{"compound": "a single Mo adatom on Cu(111) under 3% of biaxial compression", "method": "transition-state theory on r2SCAN+rVV10", "remark": "not checked against measurements; only a scale, as the barrier is under 3 kT", "rate per path of hopping in the easiest direction (25 °C) [s⁻¹]": 6.7e+11, "rate per path of hopping in the easiest direction (100 °C) [s⁻¹]": 7.2e+11, "rate per path of hopping in the easiest direction (250 °C) [s⁻¹]": 7.9e+11, "rate per path of hopping in the easiest direction (400 °C) [s⁻¹]": 8.3e+11}
{"compound": "single adatom of Mo on W(110) with one quarter of its top-layer sites taken by Au", "method": "transition-state theory on PBEsol with r2SCAN+rVV10's prefactor", "remark": "not checked against measurements; the added element's arrangement is assumed", "rate per path of hopping in the easiest direction (25 °C) [s⁻¹]": 3.5e-15, "rate per path of hopping in the easiest direction (100 °C) [s⁻¹]": 1e-09, "rate per path of hopping in the easiest direction (250 °C) [s⁻¹]": 0.0018, "rate per path of hopping in the easiest direction (400 °C) [s⁻¹]": 5.0}
{"compound": "one germanium atom adsorbed on a graphene sheet", "method": "transition-state theory on rev-vdW-DF2 with r2SCAN+rVV10's prefactor", "remark": "the same calculation in r2SCAN+rVV10 missed its lab check on barriers; only a scale, as the barrier is under 3 kT", "rate per path of hopping in the easiest direction (25 °C) [s⁻¹]": 4.1e+11, "rate per path of hopping in the easiest direction (100 °C) [s⁻¹]": 4.3e+11, "rate per path of hopping in the easiest direction (250 °C) [s⁻¹]": 4.7e+11, "rate per path of hopping in the easiest direction (400 °C) [s⁻¹]": 4.8e+11}
{"compound": "a single Ni adatom on Si(111), with one H on each top Si atom", "method": "transition-state theory on rev-vdW-DF2", "remark": "the same calculation in r2SCAN+rVV10 missed its lab check on barriers; the adatom is metastable, as it's lower once it enters or rearranges the surface; it lies within the top layers, so is no ordinary adatom; the prefactor is assumed, and may be tenfold off", "rate per path of hopping in the easiest direction (25 °C) [s⁻¹]": 9.3e+10, "rate per path of hopping in the easiest direction (100 °C) [s⁻¹]": 2.7e+11}